DFT results

Cu<sub>3</sub>Ba<sub>2</sub>O<sub>5</sub> [Cmmm], (1 0 0) face, 4.0 Å thick layer
functional: optPBE-vdW
DOS within ~0.2 eV of E<sub>F</sub>: 0.567 states/eV per atom